First-principles data

compound; symmetry; system; functional; remark; result
cubic perovskite BaMoO3; -; -; DFT-PBE; -; min. optical phonon freq. at Γ (imag. as negative) 141.1 cm-1
ordered AlTa0.5Nb0.5O4; Cm; -1.5% biaxial strain in the (001) plane; DFT-PBE; -; "orientationally averaged effective hole mass (harmonic average) 2.815 m_e; strain energy 6.866 meV per atom; average in-plane stress (tensile positive) -5.875 GPa"
Co2AgTi; P-6m2; -; SevenNet-0 (machine-learned potential); -; E_f 0.1 eV/atom
SnSSe; -; sheet; DFT-HSE06; -; calculated smallest direct gap 1.304 eV
PbGe15; P3m1; -; DFT-PBEsol; -; V/N 24 A^3/atom
Ta4Ge3; C2/m; -; DFT-PBE; -; V/N 18 A^3/atom
Ti2CuAl; P4/mmm; -; DFT-r2SCAN; doubtful; V/N 15 A^3/atom
MgSn7O8; I4mm; -; MACE-MPA-0+D3(BJ) (machine-learned potential); -; min. optical phonon freq. at Γ (imag. as negative) 27.67 cm-1
ordered Sc0.125Ga0.5Al0.375N; Pm; -; DFT (LDA); doubtful: it includes the strain energy of another functional's geometry; E_f -1.4 eV/atom
m-hafnium dioxide; -; -2% biaxial strain in the (001) plane; DFT-PBEsol; doubtful; orientationally averaged effective hole mass (harmonic average) 2.916 m_e
Sn2SbVO6; Pmm2; on the lattice of Pb2SbVO6; revPBE; -; magnetization M 0.1 μ_B/atom
ordered Sn0.5Ge1.5SiN4; Pm; +6.75% shear strain between [001] and [010]; DFT-PBE; -; CBM effective mass 0.31 m_e
ordered InGa0.5Al0.5O3; P-6m2; -; MACE-MPA-0 (machine-learned potential); -; V/N 12 A^3/atom
Eu3CoO4; Pm-3m; -; DFT-PBE; -; calculated energy gap 0.0 eV
ZnSO4 (anhydrous zinc sulfate); F-43m; -; DFT (LDA); -; CBM effective mass 0.52 m_e
WMoS3Se; Cm; -3% biaxial strain in the (100) plane; HSE06@PBE; -; calculated smallest direct gap 1.677 eV